Calculated properties

* Co1 Hf1 Ir1 Si2 (1 1 0) [Cmme], film thickness 9.5 Å: WC (remark: doubtful) work function φ 4.74 eV
* Cd1 Mg3 O6 Zn2 [Pm]: DFT (PBEsol) E_form -1.96 eV atom⁻¹
* delta-Al3Ni2 [P-3m1], (0001) surface, 4.9 Å film: PW91 surface energy per unit area 1.72 J m-2
* Ba1 Hf6 O12 Sr1 [R3m]: DFT (PBE) volume 13.4 Å^3/atom